MgY4Rh5 in P4/mmm, tetragonal, neutral yttrium vacancy (V_{Y}) (14-fold site), 40-atom cell, from the pure elements by MS-PBEl (remark: doubtful: it includes the strain energy of another functional's geometry) -> energy of formation 4.2 eV